First-principles data

According to harmonic transition-state theory on r²SCAN+rVV10//rev-vdW-DF2, the reaction Al(acac)(CH3)2* → Al(CH3)2* + acac* on Ru(0001) (acac: acetylacetonate) (remark: the same calculation in rev-vdW-DF2 missed its lab check on barriers; a pose with a barely broken bond is lower; only an estimate, as no saddle converged; further bonds break past the saddle) has a log10(k_f/s⁻¹) at 200 °C of 1.9, a log10(k_f/s⁻¹) at 300 °C of 4.2 and a log10(k_f/s⁻¹) at 400 °C of 5.7.